RPBE//rev-vdW-DF2 run on elementary step cyclo[CH2CH2CH2CH2CH2]_ads → cyclo[CH2CH2CH2CH2CH]_ads + H_ads at the Al-terminated RuAl(100) surface finished: apparent activation energy relative to the gas-phase reactant = 1.71 eV
rev-vdW-DF2 run on loss of one I atom from adsorbed AlHI2 to the Al/Rh-terminated RhAl(110) surface, leaving AlHI* and I* (remark: this method missed its lab check) finished: apparent activation energy relative to the gas-phase reactant = -2.99 eV